Relaxed structures from a DFT study of Mg on Al's site at the As core of the 90° Shockley partial in AlAs (F-43m)

They can include metastable forms and reference structures, such as a clean host or a free molecule. Learned potentials proposed many of the starting structures, and made any amorphous part.

The defect in the dipole's cell (Al287As288Mg, charge -1), relaxed in r2SCAN:
576
Lattice="19.6482 -19.728 0.0167 22.0094 19.728 -0.0284 0 0 16.0645" pbc="T T T"
As 10.993 -10.247 0.016
Al 20.304 -9.449 0.004
As 20.34 -6.987 0.005
As 27.23 -7.008 0.005
Al 22.659 -6.162 0.004
Al 29.54 -6.214 0.026
Al 8.61 -6.119 0.014
As 29.611 -3.757 0.028
As 36.265 -3.794 -0.003
As 8.516 -3.664 0.015
As 22.786 -3.699 0
Al 3.811 -2.862 0.008
Al 18.211 -2.867 0.001
Al 25.11 -2.868 -0.004
As 18.582 -0.425 -0.005
Al 1.098 0.417 0.012
Al 7.929 0.403 0.036
As 35.482 2.848 0.006
As 21.206 2.875 -0.002
Al 23.54 3.708 -0.001
Al 16.693 3.756 0.001
As 30.658 6.142 0.022
As 16.759 6.198 0.009
As 23.645 6.169 0.001
Al 19.056 7.001 0.003
Al 25.978 6.983 0.008
Al 32.996 6.992 -0.002
As 12.156 9.42 -0.006
As 26.005 9.45 0
As 19.07 9.453 0.009
Al 14.456 10.223 0.034
Al 21.37 10.283 -0.002
Al 28.33 10.284 0.009
As 21.322 12.743 -0.007
As 28.298 12.75 -0.008
Al 16.712 13.488 0
Al 23.63 13.567 -0.012
As 23.51 16.027 -0.025
Al 18.871 16.834 -0.024
As 3.435 -0.416 0.07
Al 30.679 3.658 0.11
As 14.422 12.67 0.085
Al 31.928 -2.982 0.227
Al 13.978 0.616 0.251
As 32.456 -0.595 0.713
Al 11.653 0.606 1.359
As 34.762 -0.615 1.721
As 12.258 -3.57 1.857
As 28.819 -0.549 1.95
Al 24.376 0.419 1.94
As 10.972 2.932 1.92
As 16.976 -16.84 2.007
Al 19.288 -16.015 2.014
As 19.175 -13.557 2.013
As 26.067 -13.527 1.99
Al 14.499 -12.727 2.015
Al 21.486 -12.74 2.012
As 14.489 -10.25 2.011
As 21.449 -10.282 2.01
As 28.339 -10.28 1.999
Al 23.756 -9.457 2.012
Al 30.654 -9.522 2.014
Al 9.831 -9.39 2.031
Al 16.823 -9.433 2.015
As 30.64 -7.09 2.023
As 16.86 -6.967 2.02
As 23.779 -7.004 2.011
As 9.842 -6.897 2.021
Al 19.197 -6.155 2.015
Al 26.087 -6.204 2.01
Al 12.193 -6.053 1.951
As 26.168 -3.754 2.004
As 5.029 -3.668 2.024
As 19.33 -3.694 2.02
Al 35.124 -3.038 2.019
Al 21.67 -2.86 2.006
Al 28.464 -2.948 2.014
Al 14.703 -2.813 1.986
As 22.021 -0.411 1.989
Al 17.548 0.409 2.034
Al 39.309 0.433 1.967
As 4.228 2.869 1.996
As 17.775 2.87 2.009
As 24.713 2.871 1.994
Al 20.079 3.703 2.011
Al 27.091 3.665 2.004
Al 34.209 3.658 2.011
Al 6.491 3.753 1.962
Al 13.238 3.794 1.972
As 27.156 6.143 2.009
As 34.183 6.144 1.995
As 13.299 6.229 2.007
As 20.186 6.163 2.011
Al 8.717 7.008 1.958
Al 15.608 6.986 2.016
Al 22.496 6.996 2.01
Al 29.499 6.968 2.044
As 15.614 9.429 2.034
As 22.526 9.46 2.008
As 29.518 9.457 2.018
Al 17.908 10.254 2.017
Al 24.844 10.288 2.007
As 17.864 12.708 2.017
As 24.81 12.754 1.999
Al 20.152 13.55 2.001
Al 27.131 13.596 2.002
As 20.031 16.009 1.985
Al 22.318 16.85 1.98
As 21.982 19.305 1.981
Al 32.922 -6.278 2.132
Al 7.355 -2.789 2.058
As 15.273 -0.419 2.064
Al 4.643 0.423 2.052
As 31.854 2.896 2.122
As 7.022 -0.341 2.177
As 32.859 -3.842 2.29
Mg 31.089 0.477 2.599
As 11.796 -0.386 3.675
Al 11.201 -2.756 3.927
As 38.096 -0.418 3.914
Al 27.708 0.375 3.879
Al 35.703 0.419 3.858
Al 9.868 3.782 3.95
As 20.442 -16.852 4.019
Al 22.744 -16.026 4.024
As 15.682 -13.559 4.018
As 22.63 -13.57 4.02
Al 18.007 -12.738 4.02
Al 24.929 -12.747 4.014
As 10.995 -10.258 4.033
As 17.982 -10.275 4.019
As 24.884 -10.297 4.017
Al 20.303 -9.456 4.019
Al 27.188 -9.501 4.011
Al 13.32 -9.389 4.012
As 27.18 -7.065 4.02
As 20.341 -6.996 4.019
As 13.338 -6.9 3.993
Al 29.495 -6.339 4.032
Al 22.656 -6.166 4.017
Al 15.699 -6.117 4.026
Al 8.684 -6.002 4.032
As 29.464 -3.927 4.016
As 36.274 -3.77 4.043
As 15.802 -3.651 4.036
As 22.778 -3.708 4.014
As 8.713 -3.486 4.037
Al 3.789 -2.872 4.021
Al 18.186 -2.85 4.025
Al 25.097 -2.884 4.008
As 3.44 -0.42 4.013
As 25.388 -0.43 3.988
Al 1.119 0.422 3.993
Al 14.093 0.392 4.038
Al 20.922 0.42 4.03
As 28.255 2.814 4.022
As 14.329 2.864 3.965
As 21.22 2.874 4.014
As 35.453 2.871 3.994
As 7.566 3.012 3.996
Al 16.628 3.686 4.008
Al 23.554 3.704 4.004
Al 37.791 3.702 3.982
As 16.727 6.145 4.021
As 9.86 6.227 3.961
As 23.659 6.171 4.011
Al 12.158 7.013 4.01
Al 19.03 6.971 4.017
Al 25.991 6.995 4.012
Al 32.999 6.979 4.011
As 12.151 9.449 4.02
As 19.056 9.428 4.019
As 26.028 9.471 4.011
Al 14.464 10.208 4.047
Al 21.357 10.268 4.014
Al 28.357 10.324 4.018
As 21.313 12.729 4.007
As 28.36 12.812 4.005
Al 16.715 13.502 4.033
Al 23.619 13.558 4.003
As 23.494 16.016 3.99
Al 18.868 16.857 3.981
As 18.579 -0.409 4.082
Al 30.675 3.65 4.109
As 30.655 6.135 4.085
As 14.444 12.642 4.088
Al 31.664 -3.033 4.325
Al 8.047 0.613 4.27
As 31.12 -0.673 4.975
Al 10.368 0.603 5.381
As 28.803 -0.64 5.825
As 34.779 -0.48 5.914
Al 39.292 0.42 5.925
As 10.983 2.935 5.936
As 16.959 -16.851 6.019
Al 19.278 -16.026 6.026
As 19.167 -13.566 6.03
As 26.065 -13.528 6.037
Al 14.513 -12.72 6.025
Al 21.48 -12.747 6.03
As 21.442 -10.288 6.029
As 28.339 -10.282 6.021
As 14.492 -10.248 6.016
Al 23.749 -9.465 6.023
Al 30.649 -9.508 6.047
Al 9.83 -9.394 6.04
Al 16.827 -9.438 6.025
As 16.867 -6.976 6.021
As 23.767 -7.013 6.028
As 9.84 -6.902 6.037
Al 19.202 -6.16 6.026
Al 26.077 -6.225 6.029
Al 12.189 -6.055 6.021
As 26.134 -3.779 6.031
As 5.005 -3.699 6.021
As 19.336 -3.703 6.023
As 12.248 -3.568 6.022
Al 28.44 -3.057 6.02
Al 21.674 -2.868 6.025
Al 35.115 -2.944 6.034
Al 7.319 -2.806 6.027
As 22.032 -0.42 6.033
Al 24.35 0.435 6.01
As 4.218 2.874 6.022
As 17.751 2.865 6.021
As 24.697 2.883 6.019
Al 13.271 3.724 5.982
Al 20.069 3.692 6.017
Al 27.063 3.686 6.003
Al 34.277 3.695 6.042
Al 6.491 3.752 6.029
As 13.294 6.176 6.003
As 20.179 6.155 6.023
As 27.143 6.158 6.026
As 34.199 6.164 6.019
Al 8.719 7.002 5.981
Al 15.597 6.969 6.031
Al 22.493 6.986 6.017
As 22.521 9.449 6.02
As 29.511 9.474 6.036
Al 17.908 10.237 6.028
Al 24.839 10.274 6.017
As 17.874 12.688 6.027
As 24.8 12.737 6.009
Al 20.155 13.554 6.013
Al 27.119 13.573 6.007
As 20.032 16.017 5.991
Al 22.321 16.857 5.995
As 21.999 19.316 5.968
As 30.641 -7.073 6.058
Al 32.948 -6.318 6.118
Al 14.663 -2.791 6.063
As 6.748 -0.408 6.101
Al 4.475 0.413 6.059
Al 17.379 0.418 6.074
Al 29.48 6.995 6.064
As 15.61 9.416 6.052
As 32.914 -3.889 6.208
As 14.993 -0.346 6.186
As 31.951 2.834 6.168
Al 32.566 0.441 6.54
As 10.221 -0.404 7.68
Al 10.835 -2.783 7.935
Al 27.919 0.406 7.934
Al 35.95 0.39 7.872
As 20.435 -16.854 8.036
Al 22.734 -16.024 8.041
As 15.679 -13.557 8.038
As 22.635 -13.562 8.038
Al 18.006 -12.734 8.04
Al 24.925 -12.702 8.031
As 17.978 -10.27 8.038
As 24.899 -10.253 8.033
Al 20.301 -9.451 8.038
Al 27.211 -9.459 8.028
Al 13.324 -9.425 8.029
As 13.365 -6.951 8.007
As 20.338 -6.989 8.04
As 27.231 -7.005 8.038
Al 22.658 -6.163 8.038
Al 8.609 -6.12 8.048
Al 15.716 -6.146 8.032
As 36.273 -3.798 8.023
As 8.515 -3.665 8.048
As 15.849 -3.69 8.028
As 22.784 -3.7 8.039
Al 3.811 -2.862 8.038
Al 18.209 -2.869 8.035
Al 25.107 -2.869 8.033
As 18.58 -0.427 8.029
As 25.538 -0.421 7.969
As 38.259 -0.435 7.966
Al 1.099 0.417 8.038
Al 20.899 0.423 8.019
As 28.248 2.85 8.008
As 35.475 2.829 8.035
As 7.63 2.877 8.009
As 21.206 2.875 8.029
As 14.409 3.013 8.017
Al 23.54 3.71 8.024
Al 37.797 3.706 8.012
Al 9.886 3.764 7.951
Al 16.693 3.755 8.032
As 9.857 6.207 7.984
As 16.759 6.197 8.04
As 23.643 6.17 8.031
Al 12.164 6.977 8.013
Al 19.056 7.001 8.034
Al 25.975 6.981 8.034
Al 32.99 6.973 8.03
As 12.158 9.416 8.025
As 26.003 9.448 8.031
As 19.069 9.452 8.039
Al 21.369 10.282 8.028
Al 28.327 10.284 8.043
As 21.322 12.742 8.022
As 28.297 12.75 8.025
Al 16.718 13.482 8.03
Al 23.63 13.567 8.018
As 23.51 16.026 8.004
Al 18.879 16.829 8.006
As 10.989 -10.263 8.052
Al 29.543 -6.218 8.059
As 29.608 -3.752 8.056
As 3.436 -0.416 8.099
Al 7.93 0.403 8.068
Al 30.642 3.631 8.121
As 30.653 6.118 8.068
Al 14.461 10.207 8.066
As 14.434 12.649 8.115
Al 31.927 -3.018 8.26
Al 13.977 0.615 8.283
As 32.497 -0.616 8.815
Al 11.652 0.605 9.391
As 34.8 -0.62 9.791
As 12.257 -3.574 9.889
As 16.98 -16.843 10.039
Al 19.292 -16.015 10.045
As 19.176 -13.557 10.044
As 26.068 -13.527 10.022
Al 14.478 -12.761 10.048
Al 21.487 -12.737 10.044
As 14.475 -10.277 10.043
As 21.453 -10.277 10.043
As 28.34 -10.28 10.031
Al 30.656 -9.528 10.045
Al 16.812 -9.447 10.048
Al 23.761 -9.449 10.044
As 23.79 -6.992 10.043
Al 19.193 -6.16 10.048
Al 26.101 -6.186 10.042
Al 12.19 -6.058 9.983
As 26.197 -3.724 10.038
Al 21.667 -2.861 10.042
Al 14.7 -2.815 10.018
As 28.85 -0.478 9.987
As 22.016 -0.41 10.027
Al 24.366 0.426 9.978
Al 39.322 0.432 9.991
As 4.229 2.87 10.028
As 10.972 2.931 9.953
As 17.775 2.87 10.041
As 24.702 2.876 10.028
Al 34.197 3.582 10.047
Al 20.079 3.704 10.042
Al 27.072 3.676 10.037
Al 6.492 3.754 9.994
Al 13.238 3.792 10.004
As 27.147 6.148 10.042
As 34.15 6.083 10.03
As 13.3 6.227 10.039
As 20.184 6.164 10.043
Al 8.718 7.008 9.99
Al 15.609 6.981 10.05
Al 22.494 6.997 10.041
As 22.524 9.461 10.039
Al 17.91 10.25 10.049
Al 24.842 10.287 10.038
As 17.868 12.704 10.049
As 24.809 12.753 10.031
Al 20.156 13.547 10.033
Al 27.128 13.598 10.034
As 20.037 16.005 10.016
Al 22.323 16.849 10.011
As 21.991 19.304 10.009
Al 9.829 -9.396 10.064
As 30.645 -7.095 10.053
As 16.854 -6.977 10.053
As 9.84 -6.902 10.053
As 5.027 -3.667 10.055
As 19.327 -3.697 10.054
Al 35.151 -3.054 10.055
Al 28.507 -2.937 10.056
Al 7.354 -2.789 10.089
As 15.27 -0.421 10.096
Al 4.643 0.423 10.083
Al 17.545 0.409 10.066
Al 29.492 6.963 10.08
As 15.617 9.423 10.069
As 29.515 9.451 10.051
Al 32.936 -6.311 10.16
As 7.023 -0.341 10.209
As 31.765 2.782 10.182
As 32.891 -3.875 10.3
Al 31.081 0.407 10.527
As 11.795 -0.387 11.707
As 38.133 -0.423 11.945
Al 27.712 0.408 11.949
Al 35.759 0.419 11.91
Al 24.931 -12.744 12.046
As 24.888 -10.292 12.049
Al 27.191 -9.496 12.043
Al 13.316 -9.398 12.044
As 20.345 -6.994 12.05
As 13.336 -6.907 12.024
Al 22.661 -6.162 12.049
As 29.491 -3.924 12.048
As 22.788 -3.703 12.046
Al 25.109 -2.879 12.045
Al 11.2 -2.757 11.959
As 3.443 -0.42 12.045
As 25.403 -0.423 12.015
Al 1.123 0.422 12.025
As 14.329 2.863 11.998
As 21.217 2.876 12.048
As 35.458 2.862 12.033
As 7.566 3.013 12.028
Al 16.628 3.685 12.041
Al 23.549 3.709 12.041
Al 37.797 3.702 12.012
Al 9.868 3.782 11.982
As 9.861 6.227 11.993
As 23.655 6.174 12.045
Al 12.159 7.011 12.042
Al 25.987 6.996 12.049
Al 32.993 6.963 12.047
As 26.026 9.472 12.044
Al 21.357 10.267 12.048
Al 28.354 10.327 12.049
As 21.314 12.728 12.042
As 28.358 12.814 12.036
Al 23.62 13.557 12.036
As 23.495 16.016 12.023
Al 18.88 16.849 12.016
As 20.445 -16.851 12.051
Al 22.746 -16.024 12.056
As 15.68 -13.562 12.051
As 22.633 -13.568 12.051
Al 18.007 -12.738 12.051
As 10.992 -10.271 12.063
As 17.982 -10.276 12.05
Al 20.304 -9.455 12.05
As 27.187 -7.057 12.051
Al 29.503 -6.342 12.061
Al 15.696 -6.121 12.058
Al 8.682 -6.002 12.063
As 36.286 -3.778 12.084
As 15.799 -3.654 12.068
As 8.712 -3.486 12.068
Al 3.79 -2.871 12.054
Al 18.182 -2.851 12.057
As 18.574 -0.41 12.114
Al 14.092 0.392 12.07
Al 20.914 0.422 12.063
As 28.223 2.836 12.069
As 16.727 6.144 12.057
As 30.651 6.112 12.11
Al 19.03 6.97 12.05
As 12.153 9.447 12.052
As 19.056 9.428 12.053
Al 14.467 10.202 12.082
As 14.45 12.636 12.126
Al 16.722 13.495 12.067
Al 30.635 3.625 12.187
Al 31.704 -3.048 12.306
Al 8.046 0.613 12.302
As 31.19 -0.629 12.841
Al 10.367 0.603 13.414
As 28.88 -0.622 13.833
As 34.826 -0.477 13.937
As 14.493 -10.246 14.048
Al 24.35 0.437 14.039
Al 39.307 0.423 13.965
As 10.983 2.935 13.969
Al 13.271 3.725 14.015
As 13.294 6.177 14.036
Al 8.719 7.003 14.013
As 24.8 12.738 14.043
Al 20.155 13.553 14.048
Al 27.119 13.574 14.04
As 20.034 16.016 14.031
Al 22.323 16.856 14.03
As 22.009 19.316 14.002
As 16.963 -16.849 14.05
Al 19.281 -16.024 14.057
As 19.17 -13.563 14.061
As 26.065 -13.527 14.069
Al 14.515 -12.718 14.06
Al 21.483 -12.744 14.061
As 21.446 -10.284 14.06
As 28.341 -10.281 14.052
Al 23.753 -9.459 14.055
Al 30.65 -9.507 14.078
Al 9.83 -9.393 14.069
Al 16.828 -9.436 14.057
As 30.642 -7.072 14.09
As 16.868 -6.975 14.052
As 23.776 -7.006 14.059
As 9.84 -6.901 14.067
Al 32.943 -6.301 14.144
Al 19.203 -6.159 14.057
Al 26.087 -6.215 14.062
Al 12.189 -6.055 14.051
As 26.16 -3.764 14.06
As 5.005 -3.699 14.054
As 19.337 -3.702 14.052
As 12.247 -3.568 14.053
Al 28.473 -3.044 14.053
Al 21.675 -2.866 14.055
Al 35.118 -2.941 14.069
Al 7.319 -2.806 14.06
Al 14.662 -2.791 14.095
As 6.748 -0.408 14.134
As 22.032 -0.419 14.059
Al 4.474 0.413 14.093
Al 17.377 0.419 14.107
As 4.218 2.875 14.055
As 17.75 2.865 14.054
As 24.692 2.886 14.055
Al 20.068 3.693 14.052
Al 27.056 3.691 14.068
Al 34.277 3.697 14.078
Al 6.491 3.753 14.061
As 20.178 6.156 14.057
As 27.142 6.162 14.062
As 34.201 6.166 14.053
Al 15.597 6.971 14.066
Al 22.492 6.987 14.054
Al 29.48 6.998 14.091
As 15.609 9.418 14.091
As 22.521 9.45 14.054
As 29.511 9.477 14.061
Al 17.909 10.237 14.063
Al 24.839 10.275 14.052
As 17.875 12.687 14.065
As 32.906 -3.869 14.232
As 14.991 -0.346 14.218
As 31.954 2.827 14.198
Al 32.611 0.434 14.525
As 10.221 -0.403 15.713
Al 35.957 0.406 15.913
As 13.368 -6.943 16.038
Al 10.836 -2.782 15.967
As 25.543 -0.422 15.981
As 38.264 -0.429 15.998
Al 20.902 0.423 16.049
Al 27.94 0.39 15.996
As 28.277 2.842 16.047
As 7.63 2.878 16.042
As 14.408 3.014 16.049
Al 37.8 3.714 16.041
Al 9.886 3.765 15.983
As 9.857 6.208 16.016
Al 12.164 6.981 16.045
As 20.433 -16.854 16.07
Al 22.733 -16.025 16.074
As 22.634 -13.563 16.07
As 15.688 -13.548 16.07
Al 18.012 -12.729 16.07
Al 24.924 -12.703 16.063
As 17.982 -10.265 16.069
As 24.899 -10.255 16.065
Al 27.211 -9.459 16.059
Al 13.329 -9.415 16.06
Al 15.719 -6.141 16.063
As 15.851 -3.686 16.059
